HSE predicts that a (11-20)-oriented slab of ScTlGeCl6 (~10 Å thick, indexed on the ordered crystal's axes, outermost Cl replaced by F) has an ionization potential (IP) of 7.0 eV.
PET-OMAD-S (machine-learned potential) predicts that orthorhombic BaSr4Ca (No. 38) has a bulk modulus B0 of 12 GPa.
GGA-PBEsol gives monoclinic MgCd3HgO5 (No. 8) (remark: doubtful: the cell and its end members may not have kept one structure) a ΔH_mix relative to MgCd4O5 (I4/m) and MgHg4O5 (I4/m) of 6.830 meV/atom.
r²SCAN predicts that the (010) face of monoclinic HgZn3Te4 (No. 8) (10.9 Å thick film) has a conduction band minimum below the vacuum level of 3.7 eV.